hydroxylated tetragonal SrTiO3(001), SrO-ended, with 3.3 OH that bridge two Sr and 3.3 lattice OH per nm², surface Sr atom (bonded to 8 O; 1.6 Å below the surface's top heavy atom; one of 8 alike)
functional: PBEsol ΔSCF on r²SCAN+rVV10 geometries
remark: its lab check passed, but had no case like this; the real surface's full reconstruction is left out; the surface is metastable, as it has a lower form
core-level Sr 3d5/2 binding-energy shift (relative to the substrate's own line): 0.60 eV

gaseous bis(pentamethylcyclopentadienyl)strontium (Sr(C5Me5)2), Sr atom (bonded to 10 C), free molecule
functional: PBEsol ΔSCF on r²SCAN+rVV10 geometries
remark: its lab check passed, but lacked some of these elements
core-level Sr 3d5/2 binding-energy shift (relative to Sr bonded to 10 C in gaseous SrCp2): -0.96 eV